Computed values

With DFT (LDA), we obtain for the (111) surface of vanadium (V) (Im3̄m) (d_slab = 3.4 Å) a calculated VBM–CBM gap of 0.00 eV. As measured, bulk V (Im-3m) has a band gap of 0 eV (a metal, no gap).

With r2SCAN+SOC, we obtain for Al_B in BaIr₂BP (I4mm) (site fraction 1/5) a DOS near E_F (about ±0.4 eV) of 0.270 states/eV per atom.

Calculations on Se_O (site 3 of 4) in hexagonal YGaO₃ (P6₃cm) (site fraction 1/18) with DFT (LDA) yield a calculated largest energy gap near the Fermi level of 2.150 eV and a calculated energy gap between occupied and unoccupied states of 2.150 eV.

Calculations on neutral Vac_Cd (site 4 of 4) in Cd₄ZnSe₂Te₃ (Imm2) (30 atoms per supercell, pure elements as reference) with N12 (remark: doubtful: it includes the strain energy of another functional's geometry) yield a defect formation energy of 2.80 eV.

Calculations on Ba₃P₂O₂Se₆ (P3̄m1) with DFT (r2SCAN) yield a second-order elastic constant C44 of 14.94 GPa, an isotropic Poisson ratio (VRH) of 0.326, an isotropic aggregate V_P of 3.220 km s⁻¹, an aggregate shear-wave velocity V_S of 1.635 km s⁻¹ and a Θ_D (elastic) of 179.5 K.

Calculations on the (101̄0) surface of HfZr₂ (P6/mmm) (d_slab = 4.3 Å) with rMS-RPBEl (remark: doubtful: it includes the strain energy of another functional's geometry) yield a surface formation energy of 1.95 J/m².

With PET-OMat-S (machine-learned potential), we obtain for CsRb₂I₃Br₆ (C2/m) a mean atomic volume of 42.2 Å³/atom.

Calculations on Au_Cd in Mg₂Ag₃Cd₃ (P6̄m2) (site fraction 1/9) with r2SCAN+D3(BJ) (remark: doubtful) yield a DOS near E_F (about ±0.4 eV) of 0.268 states/eV per atom.

With PET-OMAD-S (machine-learned potential), we obtain for neutral Vac_Ge (site 1 of 11) in ordered Sn₀.₀₆₂₅Ge₀.₉₃₇₅ (Amm2) (32-atom simulation cell, Sn-rich chemical potentials) a defect formation energy of 2.00 eV.

With MACE-MPA-0 (machine-learned potential), we obtain for Rh_Fe in awaruite (Ni₃Fe) (site fraction 1/8) an energy of substitution of 0.66 eV.

With MACE-MPA-0 (machine-learned potential), we obtain for the (001) surface of CsYbI₃ (Pnma) (d_slab = 8.3 Å) a surface formation energy of 0.15 J/m².

Calculations on neutral Sn_Zn in a sheet of SnZnSeTe (calculated in a cell of 36 atoms) with DFT-PBEsol (remark: doubtful) yield a valence band maximum below the vacuum level of 5.45 eV.

Calculations on Mg₂CdZnSe₄ (Cm) with DFT (r2SCAN) yield a calculated direct gap E_g,dir of 2.168 eV.

With HSE12s, we obtain for an atomically thin sheet of Sc₂CF₂ (P3̄m1) (2-layer) a calculated direct gap E_g,dir of 2.434 eV.

With r2SCAN+D3(BJ)-ATM, we obtain for Ca2LaTaO6 (R-3) a calculated largest energy gap near the Fermi level of 4.310 eV and a calculated energy gap between occupied and unoccupied states of 4.310 eV.

Calculations on neutral Ca_In (site 1 of 2) in CaIn₂PbBr₆ (R3) (30 atoms per supercell, pure elements as reference) with DFT (r2SCAN) yield a defect formation energy of -2.66 eV.

Calculations on Ti_Sc in ScCo (Pm3̄m) (site fraction 1/16) with PBEsol+DMFT yield a largest lasting magnetic moment of any d shell in the paramagnetic regime of 0.201 Bohr magnetons and a maximum instantaneous local moment of a d shell of 1.525 Bohr magnetons.

Calculations on TiCoAl (Cmcm) with DFT (r2SCAN) yield a DOS near E_F (about ±0.4 eV) of 0.722 states/eV per atom.

With r2SCAN+D3(BJ), we obtain for N_O (2-fold site) in bismuth tungstate (Bi₂WO₆) (P4₂/mnm) (site fraction 1/24) an energy of substitution of 4.23 eV.

With DFT-PBEsol, we obtain for a neutral La vacancy (next to 3 N and 3 O) in La6CN2O3 (C2/m) (36-atom cell) a DOS near E_F (about ±0.4 eV) of 0.206 states/eV per atom.

Calculations on Ir substituting for Ru in Ca2RuNiGe2 (P-4m2) (1 in 4) with hybrid DFT (HSE06) (remark: doubtful: it includes the strain energy of another functional's geometry) yield an energy of substitution of -0.23 eV.

With MACE-MPA-0 (machine-learned potential), we obtain for Rh₂CoAl (P3m1) a second-order elastic constant C44 of 66.21 GPa, an isotropic Poisson ratio (VRH) of 0.302, an isotropic aggregate V_P of 5.677 km s⁻¹, an aggregate shear-wave velocity V_S of 3.024 km s⁻¹ and a Θ_D (elastic) of 423.1 K.

Calculations on KRb2SnPbCl8 (P-1) with MACE-MPA-0 (machine-learned potential) yield a Hill shear modulus of 4.80 GPa, an aggregate Young's modulus Y (VRH) of 11.72 GPa, a highest phonon frequency at q = 0 for the cell used in the calculation of 203.5 cm^-1, an isotropic Poisson ratio (VRH) of 0.221, an isotropic aggregate V_P of 2.389 km s⁻¹ and an aggregate shear-wave velocity V_S of 1.430 km s⁻¹.

Calculations on a (110) surface slab of Zr₃Se (thickness of about 8 Å, with substitution of the outermost Zr by Hf) with DFT-PBEsol yield a DOS near E_F (about ±0.2 eV) of 1.198 states/eV per atom.